Within r2SCAN, Sr₃MgSi₂O₈ (tristrontium magnesium disilicate) [C2/c, No. 15] is found to have a strontium phonon band centre of 135 cm⁻¹, a magnesium phonon band centre of 327 cm⁻¹, a silicon phonon band centre of 597 cm⁻¹ and an oxygen phonon band centre of 451 cm⁻¹.
BaAlSi5O2N7 [P1] was studied in r2SCAN, where its barium phonon band centre equals 70 cm⁻¹, its aluminum phonon band centre equals 462 cm⁻¹, its silicon phonon band centre equals 551 cm⁻¹, its oxygen phonon band centre equals 504 cm⁻¹ and its nitrogen phonon band centre equals 654 cm⁻¹.
Cu₂CdSnSe₂S₂ [C2, No. 5] was studied in r2SCAN, where its mean phonon frequency equals 159 cm⁻¹, its Debye temperature θD from the average phonon frequency equals 305 K, its width of the largest phonon bandgap equals 33 cm⁻¹, its vibrational zero-point energy equals 29.5 meV per atom and its specific heat cv at 298 K equals 0.323 kJ/(kg K).
Within r2SCAN, InSbS₄ [Imma, No. 74] is found to have an indium phonon band centre of 117 cm⁻¹, an antimony phonon band centre of 147 cm⁻¹ and a sulfur phonon band centre of 239 cm⁻¹.
RbGd₂CuSe₄ [Cmcm, No. 63] was studied in r²SCAN+rVV10, where its rubidium phonon band centre equals 87 cm⁻¹, its gadolinium phonon band centre equals 103 cm⁻¹, its copper phonon band centre equals 117 cm⁻¹ and its selenium phonon band centre equals 140 cm⁻¹.
InGeSe [R-3m, No. 166] was studied in r²SCAN+rVV10, where its indium phonon band centre equals 122 cm⁻¹, its germanium phonon band centre equals 185 cm⁻¹ and its selenium phonon band centre equals 144 cm⁻¹.
pyrochlore La2Hf2O7 [Fd-3m] was studied in r2SCAN, where its lanthanum phonon band centre equals 129 cm⁻¹, its hafnium phonon band centre equals 158 cm⁻¹ and its oxygen phonon band centre equals 402 cm⁻¹.
Sm₂MgGe₂ [P4/mbm, No. 127] was studied in r2SCAN, where its samarium phonon band centre equals 108 cm⁻¹, its magnesium phonon band centre equals 197 cm⁻¹ and its germanium phonon band centre equals 153 cm⁻¹.